{"compound": "Ti6PtNi6Ga16", "space_group": "Fm-3m, No. 225", "method": "GGA-PBE", "magnetization M [μ_B/atom]": 0.00}
{"compound": "Ba4P2FCl", "space_group": "C2/m, No. 12", "system": "+1% (010) biaxial strain, out-of-plane dimension fixed", "method": "PET-MAD-S 1.6 (machine-learned potential)", "energy relative to the unstrained structure [meV per atom]": 1.328, "direction-averaged in-plane stress σip (positive for tension) [GPa]": 0.619}
{"compound": "BaAg2TiSe4", "space_group": "I222, No. 23", "system": "(001) in-plane biaxial strain of -1%", "method": "GGA-PBEsol", "cell length a [Å]": 6.548, "unit cell dimension b [Å]": 7.413, "cell parameter along the c axis [Å]": 8.478, "D_calc [g/cc]": 5.785, "⟨dNN⟩ [Å]": 2.547, "min. Se–1NN distance [Å]": 2.397}
{"compound": "TaVRe", "space_group": "Imma", "system": "-1% uniaxial strain along [001]", "method": "GGA-PBE", "density of states within about 0.2 eV of the Fermi energy [states/eV per atom]": 0.859}
{"compound": "ilmenite-type lithium metaarsenate", "space_group": "R-3, No. 148", "method": "r2SCAN+D4", "electron band mass [m_e]": 0.56}
{"compound": "SiPCl", "space_group": "P1, No. 1", "system": "uniaxially strained by -0.8% along [001]", "method": "HSE06@PBE", "theoretical VBM–CBM gap [eV]": 1.34}
{"compound": "cubic NaTaO3", "space_group": "Pm-3m", "method": "HSE06@PBE", "theoretical smallest direct gap [eV]": 4.832, "lab value": "NaTaO3 (orthorhombic perovskite, Pnma): band gap = 4.0 eV"}
{"compound": "face-centered cubic aluminum", "method": "revTPSS", "density of states within about 0.2 eV of the Fermi energy [states/eV per atom]": 0.388, "mean magnitude of the group velocity on the Fermi surface [10⁵ m/s]": 14.83}